First-principles data

- GaInAl₄P₄As₂ in Cm: LAK calculated VBM–CBM gap 2.2 eV
- Zn₅Au(001) surface in P2₁/m, 11.3 Å thick film: r²SCAN+SOC (remark: doubtful: it includes the strain energy of another functional's geometry) E_surf 0.9 J m-2